r2SCAN+rVV10 gives Mg3Ge2Se2 (space group R-3m) an average volume per atom of 23 A^3/atom. r2SCAN predicts that YCuSb (space group P-6m2) has an average volume per atom of 22 A^3/atom. r2SCAN predicts that the (211) face of NaBa4B3N6 (space group Im-3m) has an E_surf of 0.7 J/m2. r2SCAN gives ZnBe4O5 (space group Cmc2_1) a shear modulus of 124 GPa and a Young's modulus of 309 GPa. HSEsol predicts that CuMg30BSe32 (space group P-43m) has a calculated E_gap of 2.4 eV. r2SCAN predicts that Cs2Ba4CuZn4Ge4Si25 (space group I-4) has a magnetic moment of 0.0 μ_B/atom. a fit to the RPA's screening (on r2SCAN's bands) predicts that Pb5Hf4ZrO15 (space group R3m) has a reciprocal screening length of 1.36 Å⁻¹. HSE06 gives Cs8Co3MnW2Re2N14 (space group P1) a calculated smallest direct gap of 2.09 eV. PET-MAD predicts that the (131) face of ScNiGe3 (space group Cmmm) has a MLIP molecular adsorption energy of H2S (MLIP-relaxed structures) of -0.82 eV. the study of doping limits (r2SCAN, against HSE06's band edges) predicts that Cs2P2S6 (space group Immm) has an n-type dopability limit below the conduction-band minimum (CBM) of 0.32 eV. PBEsol predicts that BaMg27B48 (space group P-62m) has an average volume per atom of 11 A^3/atom. r2SCAN+rVV10 predicts that Sc5BiSb4 (space group P6_3/mmc) has a shear modulus of 41 GPa and a Young's modulus of 103 GPa. r2SCAN gives Ti28CuC24 (space group R-3) (spin-paired calculation) an average volume per atom of 11 A^3/atom. r2SCAN+rVV10 predicts that Ca2Y2HfSi3O13 (space group P-1) has a density ρ of 4.91 g/cm^3 and a cohesive energy of the solid of 6.94 eV atom⁻¹. r2SCAN gives SmMnSi2 (space group Cmcm) (remark: 4f levels left out) a calculated E_gap of 0.0 eV. r2SCAN predicts that Lu2Fe3O7 (space group Pnnm) has a magnetic moment of 0.0 μ_B/atom. vdW-DF-cx gives Ta(SeO3)F3 (space group R-3) an average volume per atom of 15 A^3/atom. r2SCAN gives the (201) face of LaPd3Si (space group P4/nmm) a workfunction of 4.1 eV. r2SCAN+rVV10 predicts that the (0001) face of NaNbTe2 (space group P6_3/mmc) (remark: may be polar) has an E_surf of 0.9 J/m2. r2SCAN+U predicts that Mg2Ni2Ta2O9 (space group Pbcn) (remark: the magnetic order is undecided) has a largest atomic magnetic moment of 1.68 Bohr magnetons, a μ_0M_s of 0.00 T and an E(lowest non-FM order) − E(FM) of -1 meV per magnetic atom. HSE06 predicts that K2BaAuBO3 (space group P63/mmc) has a calculated E_gap of 3.0 eV. r2SCAN predicts that silver indium disulfide (AgInS2) (space group R-3m) has a heat of formation of -0.5 eV atom⁻¹. r2SCAN+U gives NaTi2Cl6 (space group C2/m) a K0 of 26 GPa. HSE06 gives gadolinium orthosilicate (Gd2SiO5) (space group P2_1/c) a calculated smallest direct gap of 6.60 eV and a calculated band gap in the presence of spin-orbit coupling of 6.38 eV. When it is measured, the band gap is 5.95 eV (monoclinic, single crystal). r2SCAN+rVV10 predicts that the (010) face of ordered Sc0.25Al0.75N (space group Cm) has an E_surf of 2.1 J/m2. r2SCAN gives the (10-11) surface of Sr5V3O12I (space group P63/m) an E_surf of 0.5 J/m2. r2SCAN with independent particles and HSE06's gap gives NaCa6GdF16 (space group P-6m2) (gap: HSE06, wavelength: 589, thickness: 500) a spread of the absorption onset energy E_onset between polarisations of 0.05 eV, an absorption coefficient at 589 nm of 0.00 per μm, a photovoltaic efficiency limit for an absorber thickness of 500 nm of 0.0 %, an electronic contribution to the relative permittivity at the independent-particle level of 2.25 and an Abbe value of 109.6. the study of doping limits (r2SCAN+rVV10, against HSE06's band edges) gives SrPrInS4 (space group Pnma) a p-type doping limit relative to the valence band maximum of 1.34 eV, an n-type dopability limit below the conduction-band minimum (CBM) of 0.64 eV and a lower of the two doping limits, each measured into the gap from its band edge of 0.64 eV. r2SCAN+rVV10 gives Na3SbO4 (space group P2/c) a magnetic moment of 0.0 μ_B/atom. r2SCAN predicts that Zr3Pb2C2 (space group P-3m1) has a shear modulus of 59 GPa and a Young's modulus of 145 GPa. r2SCAN gives W3P (space group I-42m) a density ρ of 16.63 g/cm^3, an energy relative to competing phases of 104 meV/atom, a cohesive energy of the solid of 6.93 eV atom⁻¹ and a density of states at the Fermi energy of 0.57 per eV per atom. r2SCAN+U+rVV10 predicts that Cu3ScO6 (space group Cmmm) has an average volume per atom of 10 A^3/atom.